dititanium carbide (Ti₂C) (space group P4₂/mnm) by r2SCAN meta-GGA → theoretical density 4.54 g/cm3, ΔE vs. competing phases 20 meV atom⁻¹, cohesive energy E_c 6.39 eV per atom, density of states at the Fermi level 0.62 per eV per atom
SnHfO₄ (space group I4₁/a) by r2SCAN+rVV10 → theoretical density 8.91 g/cm3, ΔE vs. competing phases 80 meV atom⁻¹, cohesive energy E_c 6.42 eV per atom
RuNdAsO (space group P4/nmm) by r2SCAN meta-GGA → theoretical density 7.96 g/cm3, ΔE vs. competing phases -102 meV atom⁻¹, density of states at the Fermi level 0.22 per eV per atom
BiLa₂N (space group P4/nmm) by r2SCAN+rVV10 → theoretical density 7.57 g/cm3, ΔE vs. competing phases -47 meV atom⁻¹, cohesive energy E_c 5.47 eV per atom, density of states at the Fermi level 0.06 per eV per atom
InCuNi₂ (space group Fm3̄m) by r2SCAN meta-GGA → theoretical density 9.50 g/cm3, ΔE vs. competing phases 67 meV atom⁻¹, cohesive energy E_c 3.94 eV per atom, density of states at the Fermi level 0.60 per eV per atom
Mn₆Sr₁₂O₂₃ (space group P1̄) by r2SCAN+U+rVV10 → theoretical density 5.40 g/cm3, ΔE vs. competing phases 5 meV atom⁻¹
IrLa (space group Cmcm) by r2SCAN meta-GGA → theoretical density 11.46 g/cm3, ΔE vs. competing phases 61 meV atom⁻¹, cohesive energy E_c 6.27 eV per atom, density of states at the Fermi level 0.20 per eV per atom
lithium trisilicate (Li₂Si₃O₇) (space group Pbcm) by r2SCAN+rVV10 → theoretical density 2.47 g/cm3, ΔE vs. competing phases 4 meV atom⁻¹, cohesive energy E_c 6.04 eV per atom